Calculated properties

We ran N12-SX on SrCd2O3 (P-3m1, trigonal) and found that its calculated band gap is 2.2 eV.